First-principles data

Q: What does MACE-MPA-0 (machine-learned potential) give for ordered Mg₀.₇₅Zn₀.₂₅O (Cmmm)?
A: The modulus of rigidity (Hill average) is 96.07 GPa, the E_Hill is 238.6 GPa, the Hill-averaged Poisson ratio is 0.242, the polycrystalline P-wave velocity is 8.097 km s⁻¹, the shear sound speed (polycrystalline) is 4.725 km s⁻¹ and the elastic-constant Debye temperature TD is 730.2 K.

Q: What does r2SCAN meta-GGA give for Mg₂SiO₄ (P3̄m1)?
A: The modulus of rigidity (Hill average) is 74.29 GPa, the E_Hill is 186.1 GPa, the C11 is 187.2 GPa, the C12 is 82.03 GPa, the C13 is 65.45 GPa and the C33 is 362.7 GPa.
When Mg2SiO4 (orthorhombic, Pnma) is measured, the Young's modulus is 201 GPa (293 K, polycrystal average from single-crystal data). When Mg2SiO4 (wadsleyite (β)) is measured, the shear modulus is 114 GPa (single crystal, 298 K, isotropic aggregate value).

Q: What does SevenNet-0 (machine-learned potential) give for Zr₃CoNi₂Al₃ (P6̄2m)?
A: The modulus of rigidity (Hill average) is 12.58 GPa, the E_Hill is 36.45 GPa, the C11 is 144.4 GPa, the C12 is 122.0 GPa, the C13 is 115.2 GPa and the C33 is 113.4 GPa.

Q: What does PET-OMat-S (machine-learned potential) give for Ca₃Co₄Ga₂ (C2/m)?
A: The modulus of rigidity (Hill average) is 25.99 GPa, the E_Hill is 68.63 GPa, the Hill-averaged Poisson ratio is 0.320, the polycrystalline P-wave velocity is 4.513 km s⁻¹, the shear sound speed (polycrystalline) is 2.320 km s⁻¹ and the elastic-constant Debye temperature TD is 290.2 K.

Task: estimate the EAM (force field) result for MgPt4Pd4 (I4/mmm).
Answer: modulus of rigidity (Hill average) 49.08 GPa, E_Hill 135.6 GPa, C11 246.3 GPa, C12 132.2 GPa, C13 177.4 GPa and C33 261.2 GPa

Q: What does GGA-PBEsol give for InAl₂BP₄ (Amm2)?
A: The modulus of rigidity (Hill average) is 47.90 GPa, the E_Hill is 121.2 GPa, the Hill-averaged Poisson ratio is 0.265, the calculated Vickers hardness (empirical relation) is 7.232 GPa, the polycrystalline P-wave velocity is 6.757 km s⁻¹ and the shear sound speed (polycrystalline) is 3.821 km s⁻¹.

Task: estimate the EAM (force field) result for FeNi₂ (I4₁/amd).
Answer: modulus of rigidity (Hill average) 154.3 GPa, E_Hill 393.2 GPa, C11 414.2 GPa, C12 265.5 GPa, C13 225.8 GPa and C33 368.3 GPa

Q: What does Stillinger-Weber (force field) give for ordered ZnS₀.₈Te₀.₂ (I4̄)?
A: The modulus of rigidity (Hill average) is 29.91 GPa, the E_Hill is 79.50 GPa, the C11 is 114.7 GPa, the C12 is 58.98 GPa, the C13 is 60.70 GPa and the C33 is 108.2 GPa.

Task: estimate the GGA-PBEsol result for Cs₂Sn₂O₃ (R3̄m).
Answer: modulus of rigidity (Hill average) 18.24 GPa, E_Hill 43.91 GPa, C11 79.59 GPa and C12 21.18 GPa

Q: What does GGA-PBEsol give for ZrAuGa (F4̄3m)?
A: The modulus of rigidity (Hill average) is 52.55 GPa, the E_Hill is 139.0 GPa, the C11 is 180.7 GPa, the C12 is 105.4 GPa, the C44 is 65.71 GPa and the Hill-averaged Poisson ratio is 0.323.

Task: estimate the PET-OMAD-S (machine-learned potential) result for Pt₇Ag₄ (C2/m).
Answer: modulus of rigidity (Hill average) 58.71 GPa, E_Hill 160.0 GPa, Hill-averaged Poisson ratio 0.363, polycrystalline P-wave velocity 3.942 km s⁻¹, shear sound speed (polycrystalline) 1.830 km s⁻¹ and elastic-constant Debye temperature TD 246.2 K

Task: estimate the PET-OMat-S (machine-learned potential) result for FeCo₃Ni₂ (C2/m).
Answer: modulus of rigidity (Hill average) 82.03 GPa, E_Hill 213.6 GPa, Hill-averaged Poisson ratio 0.302, polycrystalline P-wave velocity 5.720 km s⁻¹, shear sound speed (polycrystalline) 3.047 km s⁻¹ and elastic-constant Debye temperature TD 456.2 K

Q: What does SevenNet-0 (machine-learned potential) give for Ir₂Cu₃Al₃ (P3m1)?
A: The modulus of rigidity (Hill average) is 28.10 GPa, the E_Hill is 77.97 GPa, the C11 is 176.2 GPa, the C12 is 113.2 GPa, the C13 is 75.06 GPa and the C33 is 165.2 GPa.

Q: What does PET-OMat-S (machine-learned potential) give for RbCdSbBr₆ (P312)?
A: The modulus of rigidity (Hill average) is 4.07 GPa, the E_Hill is 10.85 GPa, the C11 is 22.66 GPa, the C12 is 12.45 GPa, the C13 is 7.55 GPa and the C33 is 9.78 GPa.

Task: estimate the PET-OMAD-S (machine-learned potential) result for NaAlI₄ (I4̄) (remark: doubtful: it relaxed to a cell whose proportions differ from the given one's by over 8%).
Answer: modulus of rigidity (Hill average) 3.58 GPa, E_Hill 8.23 GPa, C11 12.02 GPa, C12 -2.14 GPa, C13 2.45 GPa and C33 5.80 GPa

Q: What does PET-OMAD-S (machine-learned potential) give for In₆N₃PAs₂ (P31m)?
A: The modulus of rigidity (Hill average) is 27.48 GPa, the E_Hill is 73.82 GPa, the C11 is 115.2 GPa, the C12 is 56.02 GPa, the C13 is 53.19 GPa and the C33 is 157.0 GPa.

Q: What does PET-MAD-S 1.6 (machine-learned potential) give for Mg₂TaN₃ (C2/m)?
A: The modulus of rigidity (Hill average) is 146.3 GPa, the E_Hill is 348.7 GPa, the Hill-averaged Poisson ratio is 0.192, the polycrystalline P-wave velocity is 7.287 km s⁻¹, the shear sound speed (polycrystalline) is 4.499 km s⁻¹ and the elastic-constant Debye temperature TD is 676.9 K.

Q: What does PET-OMAD-S (machine-learned potential) give for K4PdAs2 (R-3m)?
A: The modulus of rigidity (Hill average) is 6.17 GPa, the E_Hill is 16.46 GPa, the C11 is 25.98 GPa, the C12 is 12.71 GPa, the C13 is 9.80 GPa and the C33 is 32.33 GPa.

Task: estimate the PET-OMat-S (machine-learned potential) result for Ta2WN3 (P-6m2).
Answer: modulus of rigidity (Hill average) 195.2 GPa, E_Hill 492.3 GPa, C11 625.8 GPa, C12 202.9 GPa, C13 188.8 GPa and C33 683.2 GPa

Task: estimate the r2SCAN meta-GGA result for WMn₂Ga (P4/mmm) (remark: doubtful).
Answer: modulus of rigidity (Hill average) 63.61 GPa, E_Hill 165.3 GPa, C11 181.6 GPa, C12 135.2 GPa, C13 100.0 GPa and C33 204.2 GPa

Task: estimate the PET-MAD-S 1.6 (machine-learned potential) result for Ga₄BNP₄ (Cm).
Answer: modulus of rigidity (Hill average) 69.45 GPa, E_Hill 170.7 GPa, Hill-averaged Poisson ratio 0.229, polycrystalline P-wave velocity 6.748 km s⁻¹, shear sound speed (polycrystalline) 4.002 km s⁻¹ and elastic-constant Debye temperature TD 519.6 K

Task: estimate the HSE06 hybrid DFT result for BaCaAsP (P3m1).
Answer: modulus of rigidity (Hill average) 26.98 GPa, E_Hill 67.21 GPa, enthalpy of mixing ΔH_mix from the P6̄m2 end members BaCaAs₂ and BaCaP₂ 8.488 meV atom⁻¹, Hill-averaged Poisson ratio 0.245, polycrystalline P-wave velocity 4.532 km s⁻¹ and shear sound speed (polycrystalline) 2.633 km s⁻¹

Task: estimate the HSE06 hybrid DFT result for Zr₂SiGeO₈ (I4̄m2).
Answer: modulus of rigidity (Hill average) 98.59 GPa, E_Hill 257.5 GPa, enthalpy of mixing ΔH_mix from the I41/amd end members ZrSiO₄ and ZrGeO₄ 5.678 meV atom⁻¹, Hill-averaged Poisson ratio 0.306, polycrystalline P-wave velocity 8.368 km s⁻¹ and shear sound speed (polycrystalline) 4.425 km s⁻¹

Q: What does rigid-ion Morse (force field) give for ordered Ba₀.₇₅Ca₀.₂₅O (Pm3̄m)?
A: The modulus of rigidity (Hill average) is 32.70 GPa, the E_Hill is 83.51 GPa, the Hill-averaged Poisson ratio is 0.277, the polycrystalline P-wave velocity is 4.364 km s⁻¹, the shear sound speed (polycrystalline) is 2.424 km s⁻¹ and the elastic-constant Debye temperature TD is 299.9 K.

Q: What does PET-OMat-S (machine-learned potential) give for ZnGa2S2TeSe (P1)?
A: The modulus of rigidity (Hill average) is 24.08 GPa, the E_Hill is 59.61 GPa, the max. Γ phonon freq. (computed cell) is 314.1 1/cm, the enthalpy of mixing ΔH_mix from the P1 end members ZnGa₂S₂Te₂ and ZnGa₂S₂Se₂ is 4.198 meV atom⁻¹, the Hill-averaged Poisson ratio is 0.238 and the polycrystalline P-wave velocity is 3.940 km s⁻¹.

Q: What does PET-OMat-S (machine-learned potential) give for SnGeSi₇C₃ (Cm)?
A: The modulus of rigidity (Hill average) is 59.56 GPa, the E_Hill is 150.2 GPa, the max. Γ phonon freq. (computed cell) is 737.7 1/cm, the enthalpy of mixing ΔH_mix from the Cm end members Ge₂Si₇C₃ and Sn₂Si₇C₃ is 37.86 meV atom⁻¹, the Hill-averaged Poisson ratio is 0.261 and the calculated Vickers hardness (empirical relation) is 8.994 GPa.

Task: estimate the PET-OMat-S+D3(BJ) (machine-learned potential) result for In₆Ga₂TeSe₇ (Cm).
Answer: modulus of rigidity (Hill average) 14.22 GPa, E_Hill 36.26 GPa and Hill-averaged Poisson ratio 0.275

Q: What does PET-OMat-S (machine-learned potential) give for Ca₂Au₂PSb (P3m1)?
A: The modulus of rigidity (Hill average) is 25.35 GPa, the E_Hill is 65.79 GPa, the C11 is 121.2 GPa, the C12 is 65.57 GPa, the C13 is 27.96 GPa and the C33 is 57.04 GPa.

Q: What does PET-OMat-S (machine-learned potential) give for YRhZnCd₃ (R3m)?
A: The modulus of rigidity (Hill average) is 25.19 GPa, the E_Hill is 68.76 GPa, the max. Γ phonon freq. (computed cell) is 260.7 1/cm, the enthalpy of mixing ΔH_mix from the F4̄3m end members YRhZn₄ and YRhCd₄ is 26.82 meV atom⁻¹ and the Hill-averaged Poisson ratio is 0.365.

Task: estimate the MACE-MPA-0 (machine-learned potential) result for Ba3Fe2SnO9 (P-3m1).
Answer: modulus of rigidity (Hill average) 63.61 GPa, E_Hill 161.8 GPa, C11 208.3 GPa, C12 76.84 GPa, C13 68.74 GPa and C33 217.3 GPa

Q: What does PET-OMat-S (machine-learned potential) give for TaMo₆ (R3̄)?
A: The modulus of rigidity (Hill average) is 102.8 GPa, the E_Hill is 270.0 GPa, the C11 is 375.3 GPa, the C12 is 169.0 GPa, the C13 is 184.8 GPa and the C33 is 348.6 GPa.

Task: estimate the MACE-MPA-0+D3(BJ) (machine-learned potential) result for Cd₂Hg₄Se₃S₃ (P1).
Answer: modulus of rigidity (Hill average) 11.42 GPa, E_Hill 31.82 GPa, max. Γ phonon freq. (computed cell) 257.2 1/cm, enthalpy of mixing ΔH_mix from the Cc end members CdHg₂Se₃ and CdHg₂S₃ 4.654 meV atom⁻¹, Hill-averaged Poisson ratio 0.394 and polycrystalline P-wave velocity 3.086 km s⁻¹